Simulation summary

According to rev-vdW-DF2 on r2SCAN+rVV10 geometries, the reaction Si-O + HCl → Si-Cl + H-O of one molecule with one Si-O bond in amorphous MgSiO3 (at one 1.63 Å bond picked for a low transition state, with the attacked Si bonded to 4 O, and the leaving O to 1 Si and 2 Mg at angles of 113° and 127° to the bond) (remark: the same calculation in r2SCAN+rVV10 missed its lab check on reaction energies; a learned potential made the glass; other bonds change too; the search is unsure in glasses with a metal; the molecule falls apart with no barrier; the attacked bond doesn't fully break) has a reaction energy relative to the gas-phase molecule and the pristine glass (negative = exothermic) of 0.51 eV.
According to DD-PBE0 on HSE06 geometries, the Au_{Si}–Mn_{i} complex in c-silicon (charge 0, spin 2, about Cs symmetry, nucleus: Si with 4 Si at 2.35 to 2.42 Å and 1 Mn at 2.77 Å, 2.77 Å from the atom with the most spin) (remark: sensitive to the k-mesh) has a spin-up minus spin-down electron count in the atom's Voronoi cell of 0.032 electrons.
According to r2SCAN, an O atom (bonded to 1 Ga and 2 Zn at 1.84 to 1.94 Å) in amorphous In-Ga-Zn-O (In:Ga:Zn = 1:3:6) (defect-free, melt-quenched sample 6) (remark: such values missed their lab check; a learned potential made the glass) has a ¹⁷O quadrupole coupling constant (C_Q) of 4.95 MHz and an asymmetry parameter η of the electric field gradient tensor of 0.42.
According to rev-vdW-DF2 on r2SCAN+rVV10 geometries, the reaction B-O + CH3OH → B-OCH3 + H-O of one molecule with one B-O bond in Si28B6P4O75 model of BPSG with three B and two P for every 14 Si (one site chosen for a low-lying TS, bond length 1.37 Å, attacked B neighbors: 3 O, leaving O neighbors: 1 B + 1 Si, B–O–Si angle: 125°) (remark: the same calculation in r2SCAN+rVV10 missed its lab check on reaction energies; the glass is a bond-switching model) has a reaction energy relative to the gas-phase molecule and the pristine glass (negative = exothermic) of -0.10 eV.